Calculated properties

LDA run on TaHfMo₂P₄ in Pmm2, no. 25 finished: formation energy = -0.95 eV per atom
optB88-vdW run on Ta2MoGa in P4/mmm finished: formation energy = -0.12 eV per atom
LDA run on CsPS₃ in Immm, no. 71 finished: formation energy = -0.83 eV per atom
HSE06 run on VCu2Zn in P4/mmm (remark: doubtful: it includes the strain energy of another functional's geometry) finished: formation energy = 0.06 eV per atom
PBEsol run on Cs₃ClBr₂ in P3̄m1, no. 164 finished: formation energy = -1.94 eV per atom
r2SCAN+rVV10 run on NiSe₆Br₂ in P1̄, no. 2 finished: formation energy = -0.22 eV per atom
r²SCAN run on Ag2CdVTe4 in I-42m finished: formation energy = -0.26 eV per atom
PET-OMAD-S (machine-learned potential) run on ZrSnTe₄ in I4̄, no. 82 finished: formation energy = -0.21 eV per atom
PET-OMAD-S (machine-learned potential) run on K₂MgHfTe₄ in I4̄2m, no. 121 finished: formation energy = -0.88 eV per atom
rev-vdW-DF2 run on Ga6P5Sb in P3m1 (remark: doubtful: it includes the strain energy of another functional's geometry) finished: formation energy = -0.30 eV per atom
PBEsol run on MgSbS₂Cl in C2/m, no. 12 finished: formation energy = -1.03 eV per atom
PBEsol run on Zn₂SiO₄ in Cmc2₁, no. 36 finished: formation energy = -1.89 eV per atom; vs measured: Zn2SiO4 (R-3): formation enthalpy = -2.4233 eV/atom (298 K)
r²SCAN run on HgCd₃SeTe₃ in P3m1, no. 156 finished: formation energy = -0.51 eV per atom
LDA run on ordered AlP₀.₆Sb₀.₄ in R3m, no. 160 finished: formation energy = -0.38 eV per atom
TM run on Li₂SnF₆ in P3̄1m, no. 162 finished: formation energy = -2.86 eV per atom
PET-OMat-S (machine-learned potential) run on ordered Sn₀.₃Ge₀.₆Si₀.₁ in R3m, no. 160 finished: formation energy = 0.07 eV per atom
r²SCAN run on Ge2N2O in Cmc21 (remark: doubtful: two programs disagree under PBEsol) finished: formation energy = -0.66 eV per atom
r2SCAN+rVV10 run on Sr₂MnZnO₂S₂ in Cm, no. 8 (remark: doubtful: it includes the strain energy of another functional's geometry) finished: formation energy = -2.17 eV per atom
LDA run on Ba₂Ca₈ZnCd in I4/mmm, no. 139 (remark: doubtful: it includes the strain energy of another functional's geometry) finished: formation energy = -0.04 eV per atom
r2SCAN+rVV10 run on HfPtSe₃Te in P3m1, no. 156 finished: formation energy = -0.97 eV per atom
r2SCAN+D3(BJ) run on MgAu₂Se₄ in I4₁/a, no. 88 (remark: doubtful: it includes the strain energy of another functional's geometry) finished: formation energy = -0.45 eV per atom
PET-OMAD-S (machine-learned potential) run on TiWAu in P3̄m1, no. 164 finished: formation energy = -0.08 eV per atom
PBEsol run on ZnIn₂TiO₆ in R3, no. 146 finished: formation energy = -2.04 eV per atom
PBEsol run on Zr₂TiRh in P4/mmm, no. 123 finished: formation energy = -0.39 eV per atom